When the reaction chd* → cyclo[CH2CHCHCHCHCH]* + H* on Mo/N-terminated β-Mo2N(001) (chd: 1,3-cyclohexadiene) is calculated with rev-vdW-DF2 (remark: not checked against measurements), the energy of reaction with all species adsorbed separately is -0.24 eV.

We ran ωB97M-V//r2SCAN+rVV10 on the reaction N-H* + N-Hf(NH2)3* → (N)2Hf(NH2)2* + NH3 (condensation; following N-H* + HfCl4 → N-HfCl3* + HCl and then N-HfCl3* + NH3 → N-HfCl2(NH2)* + HCl and then N-HfCl2(NH2)* + NH3 → N-HfCl(NH2)2* + HCl and then N-HfCl(NH2)2* + NH3 → N-Hf(NH2)3* + HCl; the grafted Hf is bonded to one NH and one NH2 of the surface) on NH<sub>2</sub>/H-terminated AlN(10-10), with one NH<sub>2</sub> per surface Al and one H per surface N (0.93 nm² cell) (remark: not checked against measurements) and found that its ΔE<sub>rxn</sub> (separated products) is 1.57 eV, its ΔE<sub>r</sub> at the best site identified, products at infinite separation is -0.25 eV, its reaction energy to the adsorbed products, before desorption is 0.30 eV and its E<sub>des</sub> (product) is 1.27 eV.

We ran r2SCAN+rVV10 on the reaction GeCl2(g) → GeCl2* (addition to dangling bonds; the Ge atom bridges the two sites) at neighbouring atoms of two dimers in one row (bare Ge and bare Ge) on clean Si(001) 2×1 (2.36 nm² cell) (remark: not checked against measurements; a state with two lone dangling bonds may have a lower, spin-polarized form) and found that its energy of reaction, from isolated reactants to product is -1.68 eV.

When the reaction BuPO3H2 → O2P(OH)Bu* + H* (by O-H scission; BuPO3H2 = butylphosphonic acid) on bare Pt(111) surface (1.07 nm² cell) is calculated with RPBE//r2SCAN+rVV10 (remark: not checked against measurements; its electronic state is in doubt), the ΔE, separated reactants → adsorbed products is 0.74 eV.

When the reaction AlH3Cl* + Cu* → AlH2Cl* + CuH* on Cu(111) is calculated with rev-vdW-DF2 (remark: this method puts whole depositions too far uphill), the energy of reaction with all species adsorbed separately is 0.16 eV.

We ran rev-vdW-DF2 on the reaction CH3CCH2* → CH3CCH* + H* on Al-terminated θ-CuAl2(001) (remark: not checked against measurements) and found that its energy of reaction with all species adsorbed separately is 0.56 eV.

We ran rev-vdW-DF2 on the bond-breaking step NH<sub>3</sub>* → NH<sub>2</sub>* + hydrogen adatom on ruthenium (0001) with a preadsorbed CH density of 9.8 nm⁻² (1.02 nm² cell) (remark: not checked against measurements) and found that its energy of reaction with all species adsorbed separately is -0.10 eV.

We ran RPBE//rev-vdW-DF2 on the reaction CH3F* → CH3* + F* on Mo(111) (remark: not checked against measurements) and found that its energy of reaction with all species adsorbed separately is -2.03 eV.

When the AlH(CH<sub>3</sub>)<sub>2</sub>F* + TiF<sub>3</sub>* → Ti(CH<sub>3</sub>)F<sub>3</sub>* + AlH(CH<sub>3</sub>)F* step on the (110) surface of Al<sub>3</sub>Ti with Al termination is calculated with optB88-vdW//rev-vdW-DF2 (remark: this method puts whole depositions too far uphill), the energy of reaction with all species adsorbed separately is -0.54 eV.

When the reaction CH3NH2* → CH3NH* + H* on Si-terminated C49-TiSi2(021) (axes a < c < b) is calculated with r2SCAN+rVV10//rev-vdW-DF2 (remark: not checked against measurements), the energy of reaction with all species adsorbed separately is -1.03 eV.

We ran r2SCAN+rVV10 on the reaction Si-O + HF → Si-F + H-O of one molecule with one Si-O bond in MgSiO<sub>3</sub> (amorphous) (at one 1.59 Å bond picked for a low transition state, with the attacked Si bonded to 4 O, and the leaving O to 1 Si and 2 Mg at angles of 90° and 135° to the bond) (remark: this method missed its lab check on reaction energies; a learned potential made the glass; other bonds change too; the search is unsure in glasses with a metal; the attacked bond doesn't fully break; counted from a lower form of the glass) and found that its energy of the product minus that of the free molecule plus the empty glass is -0.45 eV.

We ran r2SCAN+rVV10//rev-vdW-DF2 on the elementary step CpH* → (Cp)* + H* on the Al termination of RuAl(100) (remark: not checked against measurements) and found that its energy of reaction with all species adsorbed separately is 0.12 eV.

When the reaction O-H* + Ru(C6H6)(chd) → O-Ru(C6H6)(chd·H)* (Ru(C6H6)(chd) = (benzene)(1,3-cyclohexadiene)ruthenium) on amorphous SiO<sub>2</sub> with 4.1 OH per 100 Å² of surface (1.45 nm² cell) is calculated with optB88-vdW//r2SCAN+rVV10 (remark: not checked against measurements; one patch of a glass that a learned potential made; the slab has a lower form), the ΔE, separated reactants → adsorbed products is -1.64 eV.

When the reaction cyclo[CH2CH2CH2CH2CH2]* → cyclo[CH2CH2CH2CH2CH]* + H* on Si-terminated ZrSi2(021) (axes c < a < b) is calculated with RPBE//rev-vdW-DF2 (remark: not checked against measurements), the energy of reaction with all species adsorbed separately is -0.38 eV.

When the reaction N-H* + Si2H6 → N-SiH2(SiH3)* + H2 on amorphous Si<sub>2</sub>N<sub>2</sub>O surface model with NH<sub>2</sub>, OH and NH groups at respective areal densities of 1.7, 3.4 and 3.4 nm⁻² (1.18 nm² cell) is calculated with rev-vdW-DF2//r2SCAN+rVV10 (remark: not checked against measurements; its edge-sharing tetrahedra may be unusually reactive; one patch of a glass that a learned potential made; the slab has a lower form), the ΔE, separated reactants → adsorbed products is -0.39 eV and the net reaction energy with reactants and products at infinite separation is -0.41 eV.

We ran rev-vdW-DF2//r2SCAN+rVV10 on the reaction BH2* → BH* + H* (decomposition of an adsorbed fragment; the group's H moves to a surface Ge atom that is three or more bonds from its site, and its B atom bonds to a surface Ge atom that is two bonds from its site) at the two atoms of one dimer (Ge-BH2 and Ge-H) on otherwise clean Ge(001)-2×1, strained by −1.5% in its plane (2.48 nm² cell) (remark: not checked against measurements; the surface rearranged as it relaxed) and found that its energy of reaction to the product, lowest-energy site found is 0.77 eV.

When Si<sub>2</sub>H<sub>6</sub>* → 2 SiH<sub>3</sub>* on Ni/Si-terminated NiSi(111) is calculated with optB88-vdW//rev-vdW-DF2 (remark: not checked against measurements), the energy of reaction with all species adsorbed separately is -1.60 eV.

When SiF<sub>3</sub>N(CH<sub>3</sub>)<sub>2</sub>* → SiF<sub>2</sub>N(CH<sub>3</sub>)<sub>2</sub>* + F* on the Si-terminated (10-11) surface of hexagonal MoSi<sub>2</sub> is calculated with RPBE//rev-vdW-DF2 (remark: not checked against measurements), the energy of reaction with all species adsorbed separately is -0.16 eV.

When the reaction N-H* + AlH3(NMe3) → N-AlH2(NMe3)* + H2 (AlH3(NMe3) = trihydrido(trimethylamine)aluminium) on amorphous Si<sub>3</sub>N<sub>4</sub> with surface densities of 4.3 NH<sub>2</sub> and 4.3 NH per nm² (1.16 nm² cell) is calculated with rev-vdW-DF2//r2SCAN+rVV10 (remark: not checked against measurements; its edge-sharing tetrahedra may be unusually reactive; one patch of a glass that a learned potential made; the slab has a lower form), the ΔE, separated reactants → adsorbed products is -1.08 eV, the net reaction energy with reactants and products at infinite separation is -0.96 eV, the reaction energy from the separated reactants to the separated products, with the surface annealed is -1.19 eV and the byproduct desorption energy, E<sub>des</sub> is 0.12 eV.

We ran rev-vdW-DF2 on r2SCAN+rVV10 geometries on the reaction Al-O + H2O → Al-OH + H-O of one molecule with one Al-O bond in amorphous Al3O3N (mean over 3 typical bonds) (remark: the same calculation in r2SCAN+rVV10 missed its lab check on reaction energies; a learned potential made the glass; the search is unsure in glasses with a metal; many such bonds gave no path; at some sites the attacked bond doesn't fully break; at some sites it includes a lasting rearrangement of the glass) and found that its energy of the product minus that of the free molecule plus the empty glass is 1.05 eV.

We ran r2SCAN+rVV10 on the etch step *ReCl3 + *Cl → ReCl4(g) (the Re is an adatom, and takes Cl from the terrace) on Re(0001) + 5.7 Cl nm⁻² (terrace) (1.05 nm² cell) (remark: not checked against measurements; the open-shell product is less sure) and found that its reaction energy including product desorption is 4.59 eV, its reaction energy of the product desorption step is 4.60 eV and its energy cost of releasing the gaseous product from its lowest adsorbed form found is 4.98 eV.

We ran HSE06-D3(BJ)//r2SCAN+rVV10 on the reaction Mo(CO)6 → Mo(CO)5* + CO at a full inhibitor layer of bis(dimethylamino)dimethylsilane (bound by SiMe2(NMe2)2 + H* → SiC4H12N* + C2H7N; 1.8 per nm²), less one molecule per cell, on amorphous Al<sub>2</sub>O<sub>3</sub> with 7.2 OH per 100 Å² of surface (1.11 nm² cell) (remark: not checked against measurements; one patch of a glass that a learned potential made; the slab has a lower form) and found that its ΔE, separated reactants → adsorbed products is -0.48 eV and its net reaction energy with reactants and products at infinite separation is -0.23 eV.

We ran RPBE//rev-vdW-DF2 on the loss of one H atom from adsorbed CH<sub>3</sub>N(CH)CH<sub>2</sub>CN(CH<sub>2</sub>)CH<sub>3</sub> to the Co(0001) surface, leaving CH<sub>3</sub>N(CH)CH<sub>2</sub>CN(CH)CH<sub>3</sub>* and H* (remark: not checked against measurements) and found that its energy of reaction with all species adsorbed separately is -0.16 eV.

We ran HSE06-D3(BJ)//r2SCAN+rVV10 on the reaction O-H* + Ru(tmm)(CO)3 → O-Ru(CO)3(tmm·H)* (Ru(tmm)(CO)3 = tricarbonyl(trimethylenemethane)ruthenium) at a full inhibitor layer of butanal (bound by butanal + H* → C4H9O*; 3.0 per nm²) on hydroxylated m-ZrO<sub>2</sub>(-111) slab carrying 4.5 bridging OH per nm² (1.33 nm² cell) (remark: not checked against measurements) and found that its ΔE, separated reactants → adsorbed products is 0.99 eV.

When the surface reaction Ta(NH<sub>2</sub>)F<sub>5</sub>* → TaF<sub>5</sub>* + NH<sub>2</sub>* on the N termination of ε-phase TaN(10-11) is calculated with optB88-vdW//rev-vdW-DF2 (remark: this method puts whole depositions too far uphill; a bond is so stretched that an adsorbate may be little more than its pieces), the energy of reaction with all species adsorbed separately is -1.24 eV.

We ran r2SCAN on r2SCAN+rVV10 geometries on the reaction Sn-O + HF → Sn-F + H-O of one molecule with one Sn-O bond in SnO<sub>2</sub> (amorphous) (at one 1.97 Å bond picked for a low product, with the attacked Sn bonded to 5 O, and the leaving O to 2 Sn at an angle of 142° to the bond) (remark: the same calculation in r2SCAN+rVV10 missed its lab check on reaction energies; a learned potential made the glass; other bonds change too; the search is unsure in glasses with a metal; the molecule splits at another bond first; the attacked bond doesn't fully break) and found that its energy of the product minus that of the free molecule plus the empty glass is -1.65 eV.

We ran r2SCAN+rVV10//rev-vdW-DF2 on the loss of one H atom from adsorbed AlH<sub>2</sub>F to the Rh(111) surface, leaving AlHF* and H* (remark: this method puts whole depositions too far uphill; a bond is so stretched that an adsorbate may be little more than its pieces; the slab's lower magnetic state isn't used) and found that its energy of reaction with all species adsorbed separately is -0.03 eV.

When the reaction P-O + HF → P-F + H-O of one molecule with one P-O bond in phosphosilicate glass with one P to eight Si (modelled as Si32P4O74) (lowest found in a search over such bonds) is calculated with r2SCAN+rVV10 (remark: this method missed its lab check on reaction energies; the glass is a bond-switching model), the energy of the product minus that of the free molecule plus the empty glass is -0.76 eV.

We ran RPBE//r2SCAN+rVV10 on the ligand transfer O* + TiF4 → O-TiF3* + F*, which hands F to a top Hf atom (originally bonded to 5 O) on clean surface of amorphous HfO<sub>2</sub> (1.19 nm² cell) (remark: not checked against measurements; one patch of a glass that a learned potential made) and found that its reaction energy referenced to the separated reactants is -0.94 eV and its energy change of reaction from isolated reactants to product, best site found is -1.99 eV.

We ran RPBE//rev-vdW-DF2 on the reaction CH3NH* → CH3* + NH* on Si-terminated Mo5Si3(110) (remark: not checked against measurements) and found that its energy of reaction with all species adsorbed separately is -0.23 eV.

When the reaction [C4H10O3P]H* + HfCl4 → [C4H10O3P]HfCl3* + HCl at a full inhibitor layer of butylphosphonic acid (bound by BuPO3H2 + OH* → PC4H10O3* + H2O; 3.4 per nm²), less one molecule per cell, on amorphous TiO<sub>2</sub> with 4.1 OH per 100 Å² of surface (1.46 nm² cell) is calculated with HSE06-D3(BJ)//r2SCAN+rVV10 (remark: not checked against measurements; one patch of a glass that a learned potential made; the reference layer relaxed to a lower form; the separated products may be too high), the net reaction energy with reactants and products at infinite separation is -0.98 eV.

When the reaction SiHSiH3(g) + H* → SiH2(SiH3)* (insertion in a surface bond) at a surface Si atom on H-covered Si(110) (1.25 nm² cell) is calculated with r2SCAN+rVV10 (remark: not checked against measurements; a structure isn't fully relaxed), the energy of reaction, from isolated reactants to product is -2.90 eV.